First-principles data

compound & system & method & remark & result \\
\hline
TiSi₂(001) (Strukturbericht C54, clean surface) & O atom (bonded to Si and Ti of the surface) of reacted O2 (split into 2 × O (on Si and Ti)), adsorbed at a surface density of 0.64 × 10¹⁴ per cm² & r²SCAN ΔSCF on r²SCAN+rVV10 geometries & its lab check passed, but had no case like this; the thin slab distorts; the surface is metastable, as it has a lower form; other products may be lower & BE(O 1s) relative to the Fermi edge with single-line experimental calibration 530.11 eV \\
TiN(111) with θ(O) = 1 at the next N sites and θ(H) = 1/3 on top of the O & reaction butanal → C4H7O* + H* (by C-H scission), surface cell area 0.93 nm² & optB88-vdW//r²SCAN+rVV10 & not checked against measurements & ΔE, separated reactants → adsorbed products 1.90 eV \\